{"formula": "m-hafnia", "case": "(Sn_{Hf} + In_{Hf}) complex, charge 0, spin 1/2, about C1 symmetry, nucleus: O with 2 Hf at 2.01 to 2.04 Å and 1 In at 2.20 Å, 2.8 Å from the atom with the most spin", "xc": "HSE", "remark": "a lower, rearranged state exists", "isotropic ¹⁷O hyperfine constant A_iso [MHz]": -2.75, "¹⁷O anisotropic HFCC A_aniso (A∥ = A_iso + 2A_aniso) [MHz]": -4.38, "¹⁷O quadrupole coupling constant [MHz]": 0.75, "quadrupolar asymmetry parameter η_Q": 0.43, "Voronoi atomic spin population ρ [electrons]": 0.022, "atomic s spin population ρ_s (PAW sphere) [electrons]": 0.001}